Calculated properties

## gas-phase reaction HfCpCl3 + Si(NH2)4 → Hf(NHSi(NH2)3)CpCl2 + HCl, second reactant: a molecular model of an amino group; surface modeled: silicon nitride
ωB97M-V//ωB97X-D3(BJ) results
remark: not checked against measurements; the saddle lies below the separated products; another of the model's groups binds in the highest saddle, which may lie too low
activation enthalpy at 298 K (from separated reactants, singlet path): -3.6 kJ/mol

## non-crystalline InGaZnO4 formed by cooling at 3 kelvin per picosecond, O atom (bonded to 1 In and 2 Zn; 3.77 Å from the defect) at an O vacancy (charge 0; the missing O was bonded to 1 In, 1 Ga and 2 Zn; nearest metals Zn at 1.7 Å, Ga at 1.8 Å, Zn at 2.3 Å, In at 2.4 Å and Zn at 2.9 Å)
r²SCAN results
remark: not checked against measurements; a learned potential made the glass; with the core hole its sign may differ
initial-state O 1s binding-energy shift (relative to its element's mean in the defect-free film): 0.02 eV
initial-state O 1s binding-energy shift (relative to the same atom without the defect): 0.29 eV